| crystal | space group | system | theory | remark | result |
|---|---|---|---|---|---|
| Ge3HfTi2O9 | P4mm | - | RPBE | doubtful: it includes the strain energy of another functional's geometry | formation energy per atom -2.11 eV per atom |
| Si2GeO6 | No. 21 | +2.4% uniaxial strain along [100] | PBE+D3 | - | strain energy 2.742 meV atom⁻¹; stress along the uniaxial loading direction (positive for tension) 2.561 GPa |